Computed values

formula	space group	method	result
Ca8AgAu2	Cm	r2SCAN	average Bader volume per Ca atom 21.8 Å^3; average Bader volume per Ag atom 61.7 Å^3; average Bader volume per Au atom 61.8 Å^3
triclinic C26H22N6	P-1	r2SCAN+rVV10	average Bader volume per C atom 9.7 Å^3; average Bader volume per H atom 6.3 Å^3; average Bader volume per N atom 13.8 Å^3
CsYFeS3	P21/m	r2SCAN+rVV10	average Bader volume per Cs atom 36.4 Å^3; average Bader volume per Y atom 14.3 Å^3; average Bader volume per Fe atom 12.4 Å^3; average Bader volume per S atom 31.9 Å^3
tetragonal Ag3FeO4	I-42m	r2SCAN+U	average Bader volume per Ag atom 18.7 Å^3; average Bader volume per Fe atom 9.1 Å^3; average Bader volume per O atom 13.1 Å^3